Calculations on In$_{2}$SbAsSn$_{2}$S$_{2}$ [#6] with SevenNet-l3i5 (machine-learned potential) yield a mixing enthalpy with respect to R3m InSbSnS and R3m InAsSnS of -0.718 meV per atom.